Simulation summary

trirutile-type Bi₂MgO₆, Cr substituting for Bi (Cr_Bi), 1/8 substitution by vdW-DF2 -> computed ε(lowest unoccupied) − ε(highest occupied) 0.000 eV